Computed values

r²SCAN gives a Zn atom (bonded to 4 O at 1.94 to 2.09 Å) in a-InGaZnO₄ (cooling rate 3 K/ps) (defect-free, quenched sample 4) (remark: such values missed their lab check; a learned potential made the glass) an electric quadrupole interaction constant C_Q(⁶⁷Zn) of 30.9 MHz and an asymmetry η_Q of the quadrupole coupling tensor of 0.14.